Crystal; Space group; System; Method; Remark; Result
Fr2Na3Br5; C2/m; (010) surface, 4.7 Å film; HSE12; -; theoretical band gap E_g 5.25 eV
AgCl; R3m; (11-20) surface, 10.4 Å thick layer; r2SCAN; doubtful: the cells may differ in a second way, such as a distortion that only some of them made, so their differences needn't come from the stated change; surface energy σ 0.11 J/m2
TiZrGe2O8; P2; Pd incorporated on the Ge sublattice (site 1 of 2), 1 in every 4 substituted; HSE06; -; "theoretical largest gap near E_F 3.409 eV; theoretical energy of the lowest unoccupied state relative to the highest occupied state 3.409 eV"
SnPd4Sc2Mg; R-3m; -; PBEsol; -; theoretical band gap E_g 0.00 eV
Li4CdP2; R-3m; neutral Li vacancy (6-fold site), 28-atom cell; HSE03; -; "theoretical largest gap near E_F 0.930 eV; theoretical energy of the lowest unoccupied state relative to the highest occupied state 0.000 eV"
Ga6PAs2Sb3; P1; neutral vacant Ga site (site 6 of 6), 24-atom host supercell, chemical potentials taken from the elemental phases; vdW-DF3-opt2; doubtful: it includes the strain energy of another functional's geometry; E_f 2.00 eV
In2Hf; P4/mmm; -; r²SCAN+D3(BJ); -; density of states within about 0.4 eV of the Fermi energy 0.642 states/eV per atom
HfSn2SiO6; R3; two-dimensional (2D) nanosheet, 1-layer; LDA; -; E_vac − E_VBM 5.75 eV
Cu8P; I4/mmm; (100) surface, 7.6 Å film; HISS; doubtful: it includes the strain energy of another functional's geometry; surface energy σ 1.28 J/m2
AlCoBe4; F-43m; Ir incorporated on the Co sublattice, 1 in every 8 substituted; r2SCAN; -; "theoretical largest gap near E_F 0.603 eV; theoretical energy of the lowest unoccupied state relative to the highest occupied state 0.603 eV"
Nb2C; P-3m1; -; vdW-DF-cx; -; density of states within about 0.4 eV of the Fermi energy 0.546 states/eV per atom
SnTiS4; C2/m; -; rev-vdW-DF2; -; density of states within about 0.4 eV of the Fermi energy 0.253 states/eV per atom
V2Ti2HfN5; I4/mmm; -; WC; doubtful: it includes the strain energy of another functional's geometry; ΔH_f -1.82 eV/atom
CdS; R3m; neutral vacant Cd site (site 2 of 3), S-rich limit, 24-atom supercell; PBEsol; doubtful; E_f 2.78 eV
GeSSe; Pccm; -; r²SCAN+D3(BJ); -; ΔH_f -0.35 eV/atom
Zn2CuIrBa4; P-6m2; (11-20) surface, 8.9 Å thick layer; PBEsol; -; WF 2.64 eV
CaZnGa3; I4mm; (100) surface, 8.3 Å film; LDA; -; WF 4.19 eV
CuNi2Ti; Pmmn; (001) surface, 4.4 Å thick layer; EAM (force field); -; surface energy σ 1.74 J/m2
Sn3ScMg2; Cmmm; -; r2SCAN; -; density of states within about 0.2 eV of the Fermi energy 0.427 states/eV per atom
LaScPd2Ga2; P-3m1; (10-10) surface, 11.5 Å film; vdW-DF; -; WF 4.02 eV
NiPd2Te4; C2/m; Fe incorporated on the Pd sublattice, 1 in every 8 substituted; r2SCAN; -; "cell parameter a 12.89 Å; unit-cell parameter b 4.074 Å; c 6.951 Å; avg. dopant–NN distance (7 neighbors) 2.636 Å; change in average atomic volume -1.078 %"
Sn4Ge6SiC; Cm; -; r2SCAN; -; ΔH_f 0.25 eV/atom
Bi3AgO4Br2; Amm2; (110) surface, 5.9 Å thick layer; HSE06; -; electron affinity 2.69 eV
modified-fluorite RuO2; -; As incorporated on the Ru sublattice, 1 in every 8 substituted; PBEsol; -; density of states within about 0.4 eV of the Fermi energy 0.566 states/eV per atom